Computed values

formula  space group  method  remark  highest zone-center phonon [cm-1]
YCu2  Imma  r2SCAN  without LO-TO splitting  204
SrBiBS4  #12  r2SCAN+rVV10  has imaginary modes; without LO-TO splitting  906
Ca(HSeO3)2·H2O  #2  r2SCAN  without LO-TO splitting  3473
Ba3Al10GeO20  C2/m  r2SCAN  without LO-TO splitting  946